First-principles data

Crystal  Space group  Theory  Result
rhombohedral Pd3AuP8  R-3  r²SCAN  NN P–P separation 2.18 Å; nearest-neighbour bond length d(Pd–P) 2.41 Å; nearest-neighbour bond length d(Au–P) 2.49 Å
monoclinic TiP2S8Cl2  P21/c  r2SCAN+rVV10  Ti 3d orbital occupancy per atom 2.5; P 3p orbital occupancy per atom 2.8; S 3p orbital occupancy per atom 4.3; Cl 3p orbital occupancy per atom 5.4; centroid of the occupied Cl 3p PDOS (E_VBM = 0) -2.35 eV